[r²SCAN+rVV10] octafluorocyclobutane adsorbed on amorphous HfO2 with 6.7 F per nm², associative (non-dissociative) adsorption at 0.84 nm⁻² (remark: one small patch, and a learned potential made the glass; the surface is metastable, as it has a lower form): shortest bond length between an F atom of the adsorbate and an Hf atom of the surface = 2.60 Å, largest change in C–F bond distance upon adsorption = 0.029 Å